With GW (G0W0 from r2SCAN), we obtain for In₆AlSb₇ (R3) a calculated widest DOS gap near the Fermi level E_F of 0.519 eV and a calculated energy gap between occupied and unoccupied states of 0.519 eV.
Calculations on a (110)-oriented surface of TaCu₂Al (P4/mmm) (10.1 Å thick film) with TM yield a density of states N(E) averaged over approximately E_F ± 0.2 eV of 0.613 states/eV per atom.
Calculations on a (10-10) film of Nb₂CoAl₃ (ca. 13 Å thick, in the ordered crystal's own setting) with DFT-PBEsol yield a density of states N(E) averaged over approximately E_F ± 0.2 eV of 0.638 states/eV per atom.
Calculations on a (110)-oriented surface of double perovskite barium holmium niobate (5.9 Å thick film) with DFT-HSE06 yield a calculated bandgap energy of 3.55 eV.